Task: estimate the the RPA on parting layers (on PBEsol's orbitals, with r2SCAN+rVV10's spacing and relaxation) result for Li3Sb(OH)6Cl2 (space group R-3m, no. 166).
Answer: RPA exfoliation energy 38.6 meV Å⁻²